Calculated properties

1. In4AlPAs4 in Imm2, No. 44: SevenNet-0 (machine-learned potential) isotropic shear modulus μ (Hill approximation) 21.64 GPa, aggregate Young's modulus Y (VRH) 56.71 GPa, VRH Poisson's ratio 0.310, HV (empirical estimate) 3.268 GPa, vL (polycrystal) 3.994 km s⁻¹, speed of sound (shear waves, polycrystal) 2.095 km s⁻¹
2. Na2ZrSeO6 in R-3, No. 148, -2% equibiaxial strain in (0001): HSE06 hybrid DFT calculated smallest valence-to-conduction band gap at the same k-point 4.053 eV, ΔE vs. the undeformed cell 9.404 meV per atom, average in-plane normal stress (+ tensile, − compressive) -6.690 GPa